First-principles data

Within r²SCAN, a (001) slab of hafnium vanadium oxide (HfVO4) (P21/c) (14.6 Å thick layer) is found to have a net magnetic moment μ of 0.17 Bohr magnetons per atom.

When MnNi3 (Pm-3m) is measured, the saturation moment per atom is 1.015 μB (ordered, annealed 3 weeks at 470 C, extrapolated to infinite field and 0 K, specific magnetization). Within vdW-DF2, MnNi3 intermetallic (I4/mmm) (remark: not the ground state) is found to have a net magnetic moment μ of 1.02 Bohr magnetons per atom.

Within GGA-PBEsol, a (110) slab of VPd intermetallic (P4/mmm) (7.5 Å thick layer) is found to have a net magnetic moment μ of 0.32 Bohr magnetons per atom.

A (010) slab of zirconium manganese germanide (ZrMnGe) (Pnma) (3.7 Å thick layer) was studied in vdW-DF-C09, where its net magnetic moment μ equals 0.89 Bohr magnetons per atom.